Calculated properties

the step CH₃OH* → CH₃O* + H* on TMM-precovered Ru(101̄5) (2.2 TMM/nm²) (1.35 nm² cell, tmm: trimethylenemethane) was studied in r2SCAN+rVV10//rev-vdW-DF2 (remark: the same calculation in rev-vdW-DF2 missed its lab check on clean surfaces' barriers; the layer rearranges into a lower form than its reference; the layer has a lower arrangement that the search missed; counts from the reactant's rearranged layer; the top may be too high, as its layer is in a higher form than the reactant's; the search may have missed a lower arrangement of the layer), where its reaction barrier measured from the adsorbed reactant equals 0.56 eV and its Ea of the reverse step, with the products adsorbed apart as the reference equals 1.54 eV.